Simulation summary

Calculations on a surface Mo atom (bonded to 10 Mo, and to 3 C of the adsorbate; level with the adsorbate-free surface's top heavy atom) beside the adsorbed product of the step aniline → NHPh* + H* (aniline dissociates at a bond to H) on bare (110)-oriented molybdenum surface (coverage 0.89 × 10¹⁴ cm⁻²) with r2SCAN+rVV10 (remark: the product may have lower forms) yield a shortest Mo-Mo bond distance of 2.64 angstrom, a d_max(Mo–Mo) of 3.19 angstrom, a distance from Mo to the nearest C atom of the adsorbate of 2.20 angstrom and a max. Mo-C bond length (substrate-adsorbate) of 2.56 angstrom.